In2GaAl3N6 (space group R3, No. 146), point defect v_In (q = 0) (site 1 of 2), 48 atoms per supercell by HSE06 hybrid DFT (remark: doubtful) -> calculated widest gap near the Fermi level 0.971 eV